DFT results

r²SCAN predicts that TiReTc (P-3m1) has a total solar absorptance of a smooth, flat surface of 37 %, a plasmonic quality factor −ε<sub>1</sub>/ε<sub>2</sub> at 633 nm of 0.00, an optical reflectivity at a wavelength of 633 nm of 62 %, a visible light transmission (VLT) at 10 nm film thickness of 12 %, a reflectance difference between polarizations at 633 nm of 4 points and an imaginary part of the interband dielectric function averaged over 800–2500 nm of 42.8.
GGA-PBEsol predicts that YCo<sub>2</sub>H<sub>6</sub> (Fm-3m) has a calculated E<sub>gap</sub> of 0.00 eV.